{"compound": "tetragonal silver tantalate(100) surface", "system": "11.0 Å film", "method": "HSE06", "mean distance to the nearest neighbour [Å]": 2.005, "distance between the film's outermost nuclei [Å]": 10.45, "shortest distance between two atoms [Å]": 1.821}
{"compound": "MgTi4N5", "space_group": "Immm", "system": "(010) surface, 6.3 Å film", "method": "r²SCAN", "mean distance to the nearest neighbour [Å]": 2.059, "distance between the film's outermost nuclei [Å]": 4.394, "shortest distance between two atoms [Å]": 1.978}
{"compound": "Ga2InAs2Sb(010) surface", "space_group": "No. 8", "system": "8.4 Å film", "method": "HSE06", "mean distance to the nearest neighbour [Å]": 2.513, "distance between the film's outermost nuclei [Å]": 7.097, "shortest distance between two atoms [Å]": 2.431}
{"compound": "Hf2N2O", "space_group": "C2/m", "system": "(100) surface, 4.4 Å film", "method": "r²SCAN", "mean distance to the nearest neighbour [Å]": 2.029, "distance between the film's outermost nuclei [Å]": 3.599, "shortest distance between two atoms [Å]": 2.017}